formula, case, theory, remark, mean bond length in cation layer 1 (counted from the face with the higher vacuum level) [Å], mean bond length in cation layer 2 (counted from the face with the higher vacuum level) [Å], mean bond length in cation layer 3 (counted from the face with the higher vacuum level) [Å], mean bond length in cation layer 4 (counted from the face with the higher vacuum level) [Å], mean bond length in cation layer 5 (counted from the face with the higher vacuum level) [Å], mean bond length in cation layer 6 (counted from the face with the higher vacuum level) [Å]
freestanding (011)-oriented monoclinic Hf₀.₅Zr₀.₅O₂ (P21/c) thin film with a thickness of 8 cation layers, "alternating Hf and Zr planes, 1 HCl adsorbed per 38 Å² cell on each surface", r2SCAN+rVV10, not checked against measurements; sensitive to the arrangement of H, 2.137, 2.132, 2.131, 2.131, 2.131, 2.130